Calculated properties

initially bare InP(110), after adsorbing 12.2 I per nm², 1.47 nm² cell by r²SCAN+rVV10 (remark: a lower structure may exist; a rebuilt layer, which a real surface needn't reach; from a provisional projection) -> ICOHP_avg,before of retained In–P back bonds for surface In that ends up bonded to 1 added I -4.36 eV, bond-averaged ICOHP for intact back bonds from surface In with 1 added I to neighboring P, after modification -4.12 eV